| formula | space group | system | theory | remark | result |
|---|---|---|---|---|---|
| Al2AsSb | R3m | neutral O interstitial, 28 atoms/cell | PBE+D3(BJ) | - | computed largest E_g near the Fermi energy 0.628 eV; computed energy separation between the highest filled and lowest empty states 0.000 eV |
| tantalum niobium carbide Ta3NbC4 | Pm-3m | neutral C vacancy defect (next to 6 Ta), 32-atom cell, chemical potentials of the pure elements | GGA-PBE | doubtful | E_f 0.72 eV |
| Sr4H3F5 | P-43m | - | PBE+D3(BJ) | - | volume per atom 16.5 Å^3/atom |
| Mg4Sn2SiGeN8 | P1 | - | GGA-PBEsol | - | static dielectric constant κ 9.8 |
| Rh-Co-Ni-Al compound Rh2CoNi2Al5 | C2/m | (100)-oriented surface, slab thickness = 17.6 Å | GGA-PBEsol | - | N(E) within ~0.2 eV of E_F 0.460 states/eV per atom |
| HfZrGeSiO8 | Pm | - | GGA-PBEsol | doubtful: the cell and its end members may not have kept one structure | enthalpy of mixing ΔH_mix from the Pm end members Hf2GeSiO8 and Zr2GeSiO8 0.505 meV/atom |
| Pt4SeS3Te4 | - | sheet | SevenNet-0 (machine-learned potential) | doubtful: the cell and its end members may not have kept one structure | mixing enthalpy ΔH_mix with respect to PtSeTe and PtSTe in the same 2D structure 3.179 meV/atom |
| Al2PbGeI2 | P3m1 | sheet, 2-layer slab | PBE+D3(BJ) | - | N(E) within ~0.2 eV of E_F 0.340 states/eV per atom |